[r²SCAN] CaCo2Ga3 in No. 63: average volume per atom = 16.4 Å³/atom